Calculated properties

Calculations on an uncharged 180° domain wall in an NbOI2-type monolayer of NbOBr2 (started within a pair of chains, two walls per 2 cells) with DFT (PBEsol) (remark: not checked against measurements; the wall may be at a saddle, and functionals differ widely) yield a wall line energy γ$_{DW}$ (negative values indicate a preference for stripes) of 0.72 meV/Å and a max. polar off-centering between DWs divided by the monodomain value of 0.95.
Calculations on gas-phase elimination of the OH⁻ anion from GaF$_2$(OH)⁻ to leave GaF$_2$ with ωB97M-V//ωB97X-D3(BJ) (remark: not checked against measurements) yield a ΔE of dissociation at 0 K of 3.85 eV.
With r2SCAN+rVV10, we obtain for the reaction ZnEt2 → ZnEt* + Et* (dissociative adsorption) on bare Rh(111) surface (in-plane supercell area 0.99 nm²) (remark: this method missed its lab check on barriers; no saddle was found; r2SCAN+rVV10's magnetism here may be an artefact) a forward barrier from the beginning of the reaction path of 0.00 eV.
Calculations on the aqueous cleavage of the Zn-O bond of Zn(OH)(H2O)2-OSn(OH)3 (a cluster model of an oxide of In, Ga, Zn or Sn, such as IGZO or ITO) by H2O2 (keeping its O-O bond) (+3 explicit H₂O, c(etchant) = 1 mol/L, metal first coordinates the entering group, alternative to the most favorable path found) with PBE0-D3(BJ)/SMD//B3LYP-D4 (remark: this method missed its lab check; rough, as a constrained structure stands in for a saddle; the metal has fewer neighbors than in many solids, so may react far more easily than its film; the metal may hold too few waters; ωB97M-V's barriers on metals are below measured ones; forms with a further bridge, which can be much lower, were left out) yield a Gibbs free energy barrier at 25 °C (largest rise from the reactants or any preceding minimum) of 25.6 kJ mol⁻¹.
With rev-vdW-DF2, we obtain for a pair of nitrogen atoms replacing neighboring selenium atoms on opposite faces of a free-standing 2H-phase WSe$_2$ monolayer (remark: a lower bound, as the guest's own compounds aren't counted; not checked against measurements) a ΔE$_f$, neutral charge state, W-rich, N supplied by N$_2$ gas of 0.85 eV and a ΔE$_f$, neutral charge state, Se-rich, N supplied by N$_2$ gas of 2.33 eV.
With B2GP-PLYP-D3(BJ)//ωB97X-D3(BJ), we obtain for the gas-phase dissociative ionization e⁻ + SiFClBrI → SiFClBr⁺ + I + 2 e⁻ (remark: not checked against measurements) a thermochemical onset at 0 K of 11.13 eV.
With LAK on r2SCAN geometries, we obtain for an O atom (bonded to 1 In and 2 Ga; to 1 In, 2 Ga and 1 Zn without the defect; 2.15 Å from the defect) at an O vacancy (charge 0; the missing O was bonded to 2 In, 1 Ga and 1 Zn; nearest metals Zn at 1.4 Å, In at 2.3 Å, In at 2.4 Å, Ga at 2.4 Å and Zn at 3.5 Å) in amorphous In-Ga-Zn-O (In:Ga:Zn = 2:1:1) (remark: such values missed their lab check; a learned potential made the glass; it may ionize in a larger cell) a ¹⁷O quadrupole coupling constant (C_Q) of -3.67 MHz.
With HSE06 on r2SCAN+rVV10 geometries, we obtain for antipolar orthorhombic (Pbca) ZrO2 with Ge on 6.25% of the cation sites (clamped to the polar phase's (001) plane at +1% biaxial strain, in its own lowest orientation, one quasi-random Zr30Ge2O64 cell) (remark: not checked against measurements) a highest occupied state relative to that of the polar Pca2_1 film (anion alignment) of 0.20 eV and an E$_{CBM}$ − E$_{CBM}$(polar Pca21 film), aligned at the anions of -0.43 eV.
With r2SCAN+rVV10, we obtain for bare 2×1-reconstructed diamond(100), dimers symmetric, following hydrogen adsorption to 4.0 × 10¹⁴ cm⁻² (1.01 nm² slab cell) (remark: r2SCAN+rVV10's magnetism here may be an artefact; this method missed its lab check on level shifts) a HOMO level of the slab relative to vacuum of -5.41 eV and a conduction band edge position of the slab vs. vacuum of -3.54 eV.
Calculations on the gas-phase reaction SiH3Cl → SiHCl + H2 with PBE0-D3(BJ) yield an imaginary frequency of the transition state (absolute value) of 1207 1/cm, a shortest Si-H distance in the transition state (breaking bond) of 1.511 Å, a longest Si-H distance in the transition state (breaking bond) of 1.658 Å and a transition-state H-H bond length (bond being formed) of 1.214 Å.
Calculations on a full inhibitor layer of pinacolborane (bound by HBpin + H* → BC6H12O2* + H2) on amorphous Si$_3$N$_4$, surface groups: 4.3 NH$_2$/nm² + 4.3 NH/nm² (1.16 nm² surface unit cell, packing density 1.7 molecules/nm²) with optB88-vdW//r2SCAN+rVV10 (remark: r2SCAN+rVV10 missed its lab check on layers' densities and losses; one patch of a glass that a learned potential made; the slab has a lower form) yield a mean ΔE$_r$ per molecule of -1.38 eV and a re-adsorption reaction energy of the least strongly bound molecule of -1.43 eV.
Calculations on an In atom (with a share of the trapped electrons; neighbours O at 2.23, 2.25, 2.28 and 2.30 Å; nearest metal Zn at 3.10 Å; 1.66 Å from the defect) at an O vacancy holding one H (charge -1; as H on metal; the missing O was bonded to 3 In and 1 Zn; nearest metals In at 1.7 Å, In at 2.1 Å, In at 2.5 Å, In at 2.7 Å and Zn at 3.7 Å) in amorphous In-Ga-Zn-O (In:Ga:Zn = 3:1:2) with r2SCAN meta-GGA (remark: such values missed their lab check, which had only other elements; a learned potential made the glass; it may ionize in a larger cell; metals trap two of the electrons, and in HSE06 such forms are almost never as stable as charge +1; the sign means little, as η is near 1) yield a nuclear quadrupole interaction constant C_Q(¹¹⁵In) of 78 MHz and an electric field gradient asymmetry parameter of 0.62.
Calculations on a free-standing (100) film of 8 cation layers cut from body-centred tetragonal (P42/mnm) GaN (indexed on a 5.5 × 5.5 × 3.2 Å cell, bare) with one-shot HSE06 on r2SCAN+rVV10 orbitals and geometries (remark: not checked against measurements) yield a surface energy (mean of both faces) of 1.20 J/m2, a ΔE vs. bulk WZ (P63mc) of 267.4 meV per cation and an energy of the crystal that it was cut from relative to the bulk wurtzite (P63mc) phase of 104.0 meV per cation.
Calculations on an In atom (neighbours O at 2.09, 2.11, 2.15, 2.17 and 2.34 Å; nearest metal Ga at 3.04 Å; 4.82 Å from the defect) at an O vacancy (charge +1; the missing O was bonded to 1 In, 1 Ga and 1 Zn; nearest metals Ga at 2.0 Å, Zn at 2.0 Å, In at 2.9 Å, Ga at 3.1 Å and Ga at 3.2 Å) in amorphous In-Ga-Zn-O (In:Ga:Zn = 1:2:1) with HSE06 on r2SCAN geometries (remark: not checked against measurements; a learned potential made the glass; this method's Ga and In couplings were 30 to 70% too small in two measured radicals; the isotropic part lacks core polarization; this form is never the stable one in HSE06) yield a ¹¹⁵In Fermi contact hyperfine coupling of 101 MHz, a smallest-magnitude eigenvalue of the In-115 hyperfine matrix of 99.0 MHz, a principal ¹¹⁵In hyperfine coupling constant of intermediate magnitude of 100 MHz and a largest-magnitude eigenvalue of the In-115 hyperfine matrix of 103 MHz.
Calculations on a Hf atom (in HfI3; bonded to 3 I, and to 3 F of the surface) of reacted HfI4 (split into HfI3 (on F) and I (on Hf)) on fluorinated monoclinic HfO2(-111), with 18.3 F per nm² (coverage 0.76 per nm²) with r2SCAN on r2SCAN+rVV10 geometries (remark: the surface is metastable, as it has a lower form; other products may be lower) yield a net Bader charge of the hafnium atom in the ground state of 2.25 e, a Hf Bader charge (core-hole state, incl. hole charge) of 2.10 e and a screening electrons gained by the adsorbate with the core hole (Bader count, which overstates charge transfer) of 0.20.
With RPBE ΔSCF on r2SCAN+rVV10 geometries, we obtain for a surface Mo atom (bonded to O and 10 Mo, and to O of the adsorbate; 1.1 Å below the adsorbate-free surface's top heavy atom; one of 3 alike) beside intact adsorbed RuO4 on p(2×1)-O/Mo(110) (0.5 ML, threefold hollow) (areal coverage of 0.89 per square nanometer) (remark: its lab check passed, but had no case like this; partly dissociated, with a bond stretched by over 18%; at best metastable, as a reacted form is lower; a bond of the surface opens) a Mo 3d5/2 core-level binding energy relative to E$_F$ (calibrated against one experimental peak) of 228.18 eV and a XPS chemical shift of Mo 3d5/2 from the substrate component of 0.29 eV.